Simulation summary

| Crystal | Symmetry | Case | Method | Remark | Result |
|---|---|---|---|---|---|
| tin(IV) sulfide | - | isolated sheet, untwisted bilayer, S over a subsurface S site of the other layer | LDA | - | electron affinity χ 5.57 eV |
| Mg3Sn3S4Se2 | P2/m | 1:1 superlattice | MACE-MPA-0 (machine-learned potential) | - | E_form -0.78 eV/atom |
| BaCaZrNbO6 | Cm | 1:1 superlattice | MACE-MPA-0 (machine-learned potential) | - | E_form -3.08 eV/atom |
| Mn-Pt-Pd-Ni compound MnPtPdNi | Pmmm | - | GGA-PBEsol | - | unit-cell parameter a 3.658 Å; cell parameter along the b axis 3.790 Å; unit-cell edge length c 3.817 Å; theoretical density 13.03 g/cm3; mean distance to the closest neighbouring atom 2.633 Å; average nearest-neighbor distance around Mn (CN = 12) 2.655 Å |
| boron antimonide | - | isolated sheet, bilayer, 0° twist, Sb atop Sb | LDA+SOC | - | interlayer binding energy of the bilayer 0.067 J/m2 |
| Ta-Nb-W-Mo compound TaNbW2Mo2 | Amm2 | 1:1 superlattice | GGA-PBEsol | - | DOS within ~0.4 eV of EF 0.498 states/eV per atom |
| Zr2MoWN4 | P-6m2 | 1 + 1 superlattice | PW91 | - | DOS within ~0.4 eV of EF 0.426 states/eV per atom |
| HfTiZr2N4 (hafnium titanium zirconium nitride) | Pmm2 | 1:1 superlattice | TPSS | - | DOS within ~0.4 eV of EF 0.287 states/eV per atom |
| thallous oxide | - | isolated sheet | PBEsol+D3(BJ) | - | ionisation energy 4.88 eV |
| Cd2Hg2S3Se | Pmm2 | 2:2 superlattice | r²SCAN | doubtful: it includes the strain energy of another functional's geometry | E_form -0.48 eV/atom |
| ThSiTe | I4/mmm | - | GGA-PBEsol | - | E_form -0.92 eV/atom |
| BiInSeTe2 | - | isolated sheet | LDA | doubtful | ionisation energy 5.63 eV |